Simulation summary

- ordered In$_{0.5}$Ga$_{0.5}$As [R$\bar{3}$m], thallium substituting for gallium (TlGa), site fraction 1/7: PBEsol density of states within about 0.4 eV of the Fermi energy 0.506 states/eV per atom
- CaMg$_{4}$Ge$_{3}$ [P4/mmm]: rVV10 density of states within about 0.4 eV of the Fermi energy 0.216 states/eV per atom